DFT results

## silicon (001)-2x1 passivated with chlorine except at the sites involved, reaction H2O(g) → OH* + H* (dissociative adsorption) at the two atoms of one dimer (bare Si and bare Si), 2.36 nm² cell
rev-vdW-DF2//r2SCAN+rVV10 results
remark: not checked against measurements
reactant adsorption energy (negative if bound): -1.15 eV
energy of reaction from isolated reactants to product: -2.64 eV

## Co native oxide surface model: wurtzite CoO(0001), 5.7 OH/nm², all bridging, reaction MoCl5 → MoCl4* + Cl* at a full inhibitor layer of acetylacetone (enol) (bound by Hacac + OH* → C5H7O2* + H2O; 2.8 per nm²), less one molecule per cell,, 1.40 nm² cell
r2SCAN+rVV10 results
reacting Mo-O distance at the transition state: 1.68 angstrom
reacting Cl-Co distance at the transition state: 2.52 angstrom
reacting Mo-Cl distance at the transition state: 3.07 angstrom

## amorphous indium gallium zinc oxide with an atomic ratio of In:Ga:Zn = 2:1:1, Ga atom (neighbours O at 1.80, 1.90 and 1.98 Å; nearest metal In at 2.99 Å; 1.69 Å from the defect) with the most spin in its sphere at an O vacancy holding one H (charge 0; as H on metal; the missing O was bonded to 3 In and 1 Zn; nearest metals Ga at 1.7 Å, In at 1.8 Å, In at 2.3 Å, Zn at 2.9 Å and In at 3.6 Å)
HSE06 on r2SCAN geometries results
remark: a learned potential made the glass; this form is never the stable one in HSE06
s-projected atomic spin population (PAW sphere): 0.124 electrons
p spin population ρp inside the atom's PAW sphere: 0.107 electrons
d spin density integrated over the atom's PAW sphere: 0.005 electrons

## α-Al2O3, O_i–O_i pair, charge +2, spin 1, about C1 symmetry, nucleus: O with 1 O at 1.31 Å and 1 Al at 1.79 Å, part of the defect, 3.4 Å from the atom with the most spin
r2SCAN on HSE06 geometries results
¹⁷O nuclear quadrupole coupling e²Qq/h: 13.8 MHz
net unpaired spin inside the atomic Voronoi polyhedron: 0.485 electrons

## first intermediate in the wet etching of silicon nitride by HF2⁻(aq), modeled as Si-N bond breaking in the Si(NHSiH3)2(OH)-NHSiH3 cluster, 3 further explicit waters, etchant at 1 mol/L, associative path; at this point: adduct
ωB97M-V/SMD//B3LYP-D4 results
bond order (Wiberg) of the Si–N linkage to the departing fragment: 0.74
IAO charge on the central Si atom: 1.76 e
IAO charge on the leaving N: -1.17 e
Wiberg bond index of the newly formed Si–F bond: 0.40

## (Mg, Hf)-codoped w-Al0.75Sc0.25N with Mg on 2.08% and Hf on 2.08% of cation sites, stress-free, one quasi-random Al34Sc12HfMgN48 cell
r2SCAN+rVV10 results
Al effective coordination number: 4.0
mean bond length of aluminum atoms: 1.902 angstrom
Sc effective coordination number: 4.0
mean bond length of scandium atoms: 2.076 angstrom
Mg effective coordination number: 4.0
mean bond length of magnesium atoms: 2.052 angstrom

## reactant complex of the gas-phase oxidative addition IrCp(CO) + SiH2Cl2 → Ir(SiH2Cl)CpCl(CO), triplet
r2SCAN-D4//ωB97X-D3(BJ) results
remark: not checked against measurements; strong spin-orbit coupling is left out
ΔH_298 with respect to the isolated reactants: -26.5 kJ mol⁻¹

## the gas-phase reaction Ru(CH2CHCH2)2(cod) → Ru(cyclo[CH2CH2CHCHCH2CHCHCH])(CH2CHCH2) + CH3CHCH2, cod: 1,5-cyclooctadiene
r2SCAN+rVV10//PBE0-D3(BJ) results
remark: not checked against measurements
reaction enthalpy at 298 K: 134.2 kJ mol⁻¹